We ran r2SCAN+D3(BJ)-ATM on a (110)-oriented surface of HfTi<sub>4</sub>C<sub>2</sub>N<sub>3</sub> [I4mm, #107] (8.6-Å-thick slab) and found that its E<sub>vac</sub> − E<sub>F</sub> is 3.02 eV.
We ran r²SCAN on a (001)-oriented film of BaSnCuSe<sub>3</sub> (roughly 9 angstroms thick, using the ordered phase's crystallographic axes, outermost selenium atoms replaced by tellurium) and found that its E<sub>vac</sub> − E<sub>F</sub> is 4.91 eV.
When a (100)-oriented surface of RbO<sub>2</sub>F<sub>2</sub> [C2/m, #12] (6.7-Å-thick slab) is calculated with PBEsol, the E<sub>vac</sub> − E<sub>F</sub> is 5.92 eV.
When the (010) surface of Zr6FeCo5 [Cmmm] (6.7 Å film) is calculated with HISS (remark: doubtful), the E<sub>vac</sub> − E<sub>F</sub> is 3.91 eV.
When a (110)-oriented film of Hf<sub>2</sub>RhZn (~9 Å thick, outermost Rh replaced by Au) is calculated with optB88-vdW, the E<sub>vac</sub> − E<sub>F</sub> is 4.73 eV.
We ran PBEsol on a (11-20)-oriented surface of SmTlTe<sub>2</sub> [R-3m, #166] (4.5-Å-thick slab) and found that its E<sub>vac</sub> − E<sub>F</sub> is 4.80 eV.
When a (010)-oriented surface of HfMoN<sub>2</sub> [Pnma, #62] (7.5-Å-thick slab) is calculated with optPBE-vdW, the E<sub>vac</sub> − E<sub>F</sub> is 4.17 eV.
When the (10-11) surface of La4Ga2Al [R-3m] (8.8 Å film) is calculated with HSE06, the E<sub>vac</sub> − E<sub>F</sub> is 2.70 eV.
We ran r²SCAN on a (010)-oriented surface of Ca<sub>2</sub>MgPd<sub>2</sub> [Immm, #71] (11.7-Å-thick slab) and found that its E<sub>vac</sub> − E<sub>F</sub> is 3.24 eV.
When a (10-11)-oriented surface of LiCo<sub>6</sub>Ge<sub>6</sub> [P6/mmm, #191] (11.2-Å-thick slab) is calculated with HSE06, the E<sub>vac</sub> − E<sub>F</sub> is 4.93 eV.
We ran TASK on a (100)-oriented surface of CrPd<sub>2</sub>Au<sub>6</sub> [C2/m, #12] (11.5-Å-thick slab) (remark: not the ground state) and found that its E<sub>vac</sub> − E<sub>F</sub> is 4.57 eV.
When a (10-11)-oriented surface of Rh<sub>2</sub>AgSn<sub>4</sub> [R-3m, #166] (3.6-Å-thick slab) is calculated with TM, the E<sub>vac</sub> − E<sub>F</sub> is 4.27 eV.
When a (100)-oriented surface of ScPd<sub>6</sub>Ga<sub>2</sub> [C2/m, #12] (7.6-Å-thick slab) is calculated with PBEsol, the E<sub>vac</sub> − E<sub>F</sub> is 4.84 eV.
When a (001)-oriented film of PtPd<sub>3</sub>Ag<sub>2</sub> (roughly 8 angstroms thick, using the ordered phase's crystallographic axes, outermost silver atoms replaced by gold) is calculated with r²SCAN, the E<sub>vac</sub> − E<sub>F</sub> is 5.16 eV.
We ran rVV10 on a 2D form of HfPtSe<sub>2</sub>Te<sub>2</sub> [Cm, #8] (2 monolayers) (remark: doubtful) and found that its E<sub>vac</sub> − E<sub>F</sub> is 5.01 eV.
We ran optB88-vdW on a (110)-oriented film of Sr<sub>2</sub>PdCuAs<sub>4</sub> (roughly 8 angstroms thick, using the ordered phase's crystallographic axes, outermost palladium atoms replaced by platinum) and found that its E<sub>vac</sub> − E<sub>F</sub> is 3.98 eV.
We ran PBEsol on a (11-20)-oriented surface of TiV<sub>2</sub>C<sub>2</sub> [R-3m, #166] (10.3-Å-thick slab) and found that its E<sub>vac</sub> − E<sub>F</sub> is 3.59 eV.
When the (10-10) surface of HfPdNiAl [P-3m1] (10.8 Å film) is calculated with r2SCAN+rVV10, the E<sub>vac</sub> − E<sub>F</sub> is 3.94 eV.
When a (10-10)-oriented surface of CoMoP<sub>2</sub> [P6<sub>3</sub>/mmc, #194] (14.2-Å-thick slab) is calculated with HSE12, the E<sub>vac</sub> − E<sub>F</sub> is 5.13 eV.
When a (10-10)-oriented surface of Fe<sub>5</sub>Si [P-3m1, #164] (10.2-Å-thick slab) is calculated with HSE06 (remark: doubtful), the E<sub>vac</sub> − E<sub>F</sub> is 4.07 eV.
When a (10-10)-oriented surface of Ba<sub>2</sub>In<sub>6</sub>Sn [P-3m1, #164] (11.7-Å-thick slab) is calculated with r²SCAN, the E<sub>vac</sub> − E<sub>F</sub> is 2.97 eV.
We ran r²SCAN on a (110)-oriented surface of ScPdNiGa [F-43m, #216] (6.5-Å-thick slab) and found that its E<sub>vac</sub> − E<sub>F</sub> is 4.09 eV.
When a (101)-oriented surface of BaSr<sub>2</sub>Fe<sub>2</sub>O<sub>6</sub> [I4/mmm, #139] (11.3-Å-thick slab) is calculated with r²SCAN (remark: not the ground state), the E<sub>vac</sub> − E<sub>F</sub> is 3.05 eV.
When a (100)-oriented surface of Ti<sub>3</sub>In [I4/mmm, #139] (6.0-Å-thick slab) is calculated with vdW-DF3-opt2, the E<sub>vac</sub> − E<sub>F</sub> is 4.12 eV.